fluorinated monoclinic HfO2(001), with 7.6 bridging F per nm², recoil ejection of HfF from the surface, kick along the outward normal to the group HfF as a whole with ligands that it shared with its neighbours, which has 4 Hf-O, 1 Hf-F and 1 F-Hf bonds to the surface and whose Hf lies 1.13 Å below the highest atom, 1.06 nm² cell at 0 K, one trajectory after a recoil of 14.26 eV
functional: r²SCAN molecular dynamics
remark: may be off, as the trajectory didn't conserve energy well
magnetic moment within the HfF's atomic spheres (at 15.18 fs): 0.00 μB
magnetic moment within the HfF's atomic spheres (at 31.57 fs): 0.00 μB
magnetic moment within the HfF's atomic spheres (at 49.51 fs): 0.00 μB
magnetic moment within the HfF's atomic spheres (at 69.26 fs): 0.00 μB
magnetic moment within the HfF's atomic spheres (at 98.45 fs): 0.00 μB
magnetic moment within the HfF's atomic spheres (at 137.65 fs): 0.00 μB